Computed values

| crystal | space group | case | functional | remark | result |
|---|---|---|---|---|---|
| monoclinic GaInO4Zn | P2/m | complex of Mg at the Zn position and an O vacancy, with its cations ordered, on the O site with 3 In + 1 Zn neighbours at a mean 2.12 Å, net spin 0 μB at charge +2 and 1 μB at charge +1 | DFT-r2SCAN | one charge is never the lowest (negative U); the pair isn't bound at some charges; from an extrapolated curve; such barriers missed their lab check, and real ones can be far lower | classical activation energy for electron capture at charge +2, from the CC diagram 0.13 eV; Eb (Marcus), electron capture, q = +2 0.14 eV; non-radiative hole-capture barrier by Marcus theory, starting from charge state +1 0.16 eV |
| reaction IrCp(CO)2(g) + SiHCl3(g) + 3/2 H2(g) → IrSi(s) + CpH(g) + 2 CO(g) + 3 HCl(g) | - | - | RPBE//rev-vdW-DF2 | this method missed its lab check, putting depositions too far uphill | ZPE-uncorrected reaction energy (electronic energies only) 2.05 eV; Gibbs reaction energy at 200 °C, all gases at 1 bar each 0.24 eV; Gibbs reaction energy at 300 °C, all gases at 1 bar each -0.12 eV; Gibbs reaction energy at 400 °C, all gases at 1 bar each -0.48 eV |